Computed values

- amorphous SiO<sub>2</sub> after drying, with 1.4 free OH/nm² and exposed, strained Si centers, C atom (bonded to 2 H, C and P) of intact adsorbed BuPO3H2, coverage 0.69 per nm²: HSE06 ΔSCF on r²SCAN+rVV10 geometries (remark: not checked against measurements; one small patch, and a learned potential made the glass; the surface is metastable, as it has a lower form; at best metastable, as a reacted form is lower) core-level C 1s binding-energy shift (relative to C bonded to 2 H, C and P in gaseous BuPO3H2) 1.05 eV